Computed values

* Y2Ga2AlBAs6 (C2): PBEsol (remark: doubtful: the cell and its end members may not have kept one structure) energy of mixing from YGaAlAs3 and YGaBAs3 in the C2221 structure 3.794 meV/atom